Crystal & Space group & Case & Functional & Adsorption energy of whole H2O in r2SCAN [eV] \\
\hline
CaCu₂Si(0001) surface & No. 194 & - & r2SCAN meta-GGA & -0.76 \\
Li₇Hg₂(101̄2) surface & No. 164 & - & r2SCAN meta-GGA & -0.74 \\
Hf3TiN & C2/m & (11-1) surface & r2SCAN meta-GGA & -1.10 \\
ZrTi₂N(1 0 0) surface & No. 65 & - & r2SCAN meta-GGA & -0.90 \\
TiIrGe(1 0 0) surface & No. 62 & - & r2SCAN meta-GGA & -1.09 \\
Sr5In2Bi6 & Pbam & (100) surface & r2SCAN meta-GGA & -1.05 \\
Co2Ni13 & P-1 & (2-10) surface & r2SCAN meta-GGA & -0.46 \\
ZrTa₂AlC₂(101̄0) surface & No. 194 & - & r2SCAN meta-GGA & -0.78 \\
Ru₃Ir(0001) surface & No. 194 & - & r2SCAN meta-GGA & -0.55 \\
SmIrIn₂(0 1 0) surface & No. 63 & - & r2SCAN meta-GGA & -0.82 \\
YCoSn(1 0 1) surface & No. 62 & - & r2SCAN meta-GGA & -0.93 \\
Ti₃AlC₄(1 0 0) surface & No. 221 & - & r2SCAN meta-GGA & -0.70 \\